Calculations on substitutional Cl on the Al site at the Σ3 (111)[1-10] symmetric tilt grain boundary of CsCl-type RhAl (solute at its minimum-energy site, area per solute 0.61 nm²) with r2SCAN yield a shortest Cl-Al distance from the solute of 2.24 Å, a shortest Cl-Rh distance from the solute of 2.36 Å and a Voronoi volume of the Cl solute of 15.6 Å³.
Calculations on a pair of neutral Cl and I atoms in vacuum (lowest-lying state found, central collision (b = 0), energy in the centre-of-mass frame) with scalar-relativistic LDA (remark: not checked against measurements) yield a distance of closest approach (at 1 eV) of 1.815 Å, a distance of closest approach (at 3 eV) of 1.746 Å, a distance of closest approach (at 10 eV) of 1.600 Å, a distance of closest approach (at 30 eV) of 1.399 Å, a distance of closest approach (at 100 eV) of 1.121 Å and a distance of closest approach (at 300 eV) of 0.843 Å.
With HSE06 on r²SCAN geometries, we obtain for a Ga atom (bonded to 4 O; 3.58 Å from the defect) at interstitial H (charge +1; as a hydroxyl; nearest metals Ga at 2.4 Å, In at 2.5 Å, Ga at 2.5 Å, Zn at 2.6 Å and Ga at 2.9 Å) in amorphous In-Ga-Zn oxide (In:Ga:Zn = 2:2:1) (remark: such values missed their lab check; a learned potential made the glass) a quadrupole coupling C_Q of ⁷¹Ga of 17.7 MHz.
Calculations on a Zr substitutional on C in 3C-silicon carbide [No. 216] (neutral charge state, relaxed off-site Zr, interstitial-vacancy-like configuration) with HSE06 (remark: from a small supercell, whose images affect the defect strongly) yield a distance from Zr to Si (the 3 nearest Si among the neighbors of Zr and of its starting site) of 2.34 Å, a stretching force constant between Zr and Si (the 3 nearest Si among the neighbors of Zr and of its starting site) of 16.4 eV/Å², a distance from Zr to C (the 3 nearest C among the neighbors of Zr and of its starting site) of 2.36 Å, a stretching force constant between Zr and C (the 3 nearest C among the neighbors of Zr and of its starting site) of 6.2 eV/Å², a distance from Zr to Si (the 4th nearest Si among the neighbors of Zr and of its starting site) of 2.73 Å and a stretching force constant between Zr and Si (the 4th nearest Si among the neighbors of Zr and of its starting site) of 5.4 eV/Å².
Calculations on a C atom (in C5HF6O2, which has no bond to the surface; bonded to O and 2 C; one of 2 alike) of reacted hexafluoroacetylacetone (enol) (split into C5HF6O2 (with no bond to the surface) and H (on N)) on AlN(0001) with NH₃ adsorbed on a quarter of the first-layer Al atoms and NH₂ on all the others (at a coverage of 1.00/nm²) with PBEsol ΔSCF on r²SCAN+rVV10 geometries (remark: its lab check passed, but had no case like this; the slab has an unscreened polarization field; the slab's own field lowers the top's lines by roughly 0.55 eV against the substrate's; other products may be lower) yield a core-level C 1s binding energy (from the vacuum level of the adsorbate-free surface, calibrated to one measured line) of 290.85 eV.
With r2SCAN, we obtain for Ni:HfO₂ in the antipolar Pbca phase, 9.38 cation% Ni, with compensating V_O on 4.69% of O sites (fully relaxed, single Hf₂₉Ni₃O₆₁ SQS) (remark: not checked against measurements; an electronic state is unsure) a shortest edge of the pseudocubic cell of 5.014 Å, a middle edge of the pseudocubic cell of 5.080 Å and a longest edge of the pseudocubic cell of 5.184 Å.
Calculations on the aqueous conversion of [MoO2F2(OH)]⁻ (distorted trigonal bipyramidal, singlet) to [MoO2F2(OH)(H2O)]⁻ (octahedral, singlet) (balanced by liquid water) with LC-ωPBE-D3(BJ)/SMD//B3LYP-D4 with no outer waters (remark: not checked against measurements) yield a standard Gibbs energy change at 25 °C of 7.9 kJ/mol.
With r²SCAN+rVV10, we obtain for one O2 molecule on free-standing monolayer h-BN with a four-atom hole (one N and its three neighbours) whose 6 rim atoms are replaced by O (in its physisorption well) a O-O bond length in the molecule of 1.223 Å, a largest displacement of an atom of the sheet of 0.05 Å and a net spin moment of 2 μB.
Calculations on MoNF₃* → MoF₃* + N* on the Mo/N-terminated β-Mo₂N(001) surface with r²SCAN+rVV10//rev-vdW-DF2 (remark: the same calculation in rev-vdW-DF2 missed its lab check) yield an activation barrier from the adsorbed reactant of 2.11 eV.
With HSE06, we obtain for an As substitutional on O in monoclinic zirconia (charge-state-specific ground-state geometry) (remark: not checked against measurements) a lowest principal value of the elastic dipole (positive if it expands the crystal) (charge -1, Fermi level at the valence band top) of -3.0 eV, a middle principal value of the elastic dipole (positive if it expands the crystal) (charge -1, Fermi level at the valence band top) of 12.8 eV and a highest principal value of the elastic dipole (positive if it expands the crystal) (charge -1, Fermi level at the valence band top) of 29.1 eV.
Calculations on the reaction O-H* + AlCl3 → O-AlCl2* + HCl at a full inhibitor layer of (dimethylamino)trimethylsilane (bound by SiMe3(NMe2) + H* → SiC3H9* + C2H7N; 2.8 per nm²) on a-SiO₂ slab with 4.1 surface OH per nm² (in-plane cell area 1.45 nm², pressure of the gas 10 Pa) with transition-state theory on r²SCAN+rVV10 (remark: not checked against measurements; one patch of a glass that a learned potential made; the slab has a lower form; with estimated vibrations) yield a log10 of the net rate per site in s⁻¹, ignoring competing reactions (150 °C) of -5.5, a log10 of the net rate per site in s⁻¹, ignoring competing reactions (250 °C) of -4.5 and a log10 of the net rate per site in s⁻¹, ignoring competing reactions (350 °C) of -3.8.
With rev-vdW-DF2//r²SCAN+rVV10, we obtain for SiH(NMe2)3 adsorbed on bare amorphous InGaZnO4 (coverage 0.86 per nm², reacted: split into SiC6H18N3 (on O and Zn) and H (on Ga), 1 Si-H bond opened) (remark: not checked against measurements; one small patch, and a learned potential made the glass; other products may be lower) a reactive adsorption energy from the gas (negative if exothermic) of -2.70 eV.